Lu3BO6 (P-62m, No. 189) was studied in PBE0, where its atomic volume equals 12 Å³ per atom.

Mn4Mo3O13 (I-42m, No. 121) was studied in PBE, where its net spin moment equals 0.0 μB per atom.

Within r2SCAN, Cs2CrCl4 (Cmce, No. 64) is found to have a maximum atomic magnetic moment μ_max of 3.45 Bohr magnetons, a saturation magnetization of 0.21 T and an energy of the lowest non-ferromagnetic order relative to the ferromagnetic state of 0.0 meV per magnetic atom.

Within HSE06, BeF2 (Immm, No. 71) is found to have a calculated VBM–CBM gap of 9.9 eV.

Within r2SCAN, A15 Zr3Au is found to have a shear modulus of elasticity of 56 GPa and a Young's modulus E of 145 GPa.

Mn7SiO12 (P42/nmc, No. 137) was studied in r2SCAN+U, where its net spin moment equals 1.4 μB per atom.

anti-K2NiF4-type Ca4P2O was studied in r2SCANh, where its calculated Eg (direct) equals 2.39 eV, its mass density equals 2.62 g cm⁻³ and its energy above the lowest-energy combination of other phases equals -35 meV per atom.

NaMnSe2 (P3m1, No. 156) was studied in r2SCAN, where its Se p-orbital weight at the Fermi level EF equals 81 %.